Q: What does r2SCAN give for Pt7Ti6Ge5Sb2 in P1?
A: The bulk modulus K is 146 GPa.